Simulation summary

Compound	Case	Method	Remark	Result
Cl/Si(100)-(2×1) (two Cl per dimer, one on each atom)	one impact of a neutral 25 eV Kr atom, normal incidence, aimed 0.1 Å from the highest Si atom, on a line passing 0.75 Å from an Cl 1.9 Å above the top and 0.10 Å from an Si at the top, slab at 0 K, depths below the host's highest atom, negative above it	r2SCAN molecular dynamics	one trajectory, not a mean	projectile nearest-neighbour distance after 56.4 fs 2.77 angstrom; projectile nearest-neighbour distance after 73.4 fs 2.63 angstrom; projectile nearest-neighbour distance after 122.7 fs 2.64 angstrom; projectile nearest-neighbour distance after 248.4 fs 3.31 angstrom; projectile nearest-neighbour distance after 371.4 fs 3.31 angstrom; projectile nearest-neighbour distance after 449.4 fs 3.98 angstrom
chlorinated monoclinic-phase HfO₂(1̄11), 2.3 nm⁻² terminal Cl plus 6.9 nm⁻² bridging Cl	one impact of a neutral 15 eV Ar atom, incident along the normal, aimed at a point 0.1 Å from the highest Hf atom, on a line that passes 0.10 Å from Hf at the top and 1.27 Å from O 1.5 Å below the top, slab at 0 K, depths below the host's highest atom, negative above it	r2SCAN molecular dynamics	one trajectory, not a mean	projectile nearest-neighbour distance after 54.8 fs 2.20 angstrom; projectile nearest-neighbour distance after 68.4 fs 2.79 angstrom; projectile nearest-neighbour distance after 81.9 fs 3.06 angstrom; projectile nearest-neighbour distance after 95.1 fs 3.33 angstrom; projectile nearest-neighbour distance after 108.2 fs 3.60 angstrom; projectile nearest-neighbour distance after 121.3 fs 3.95 angstrom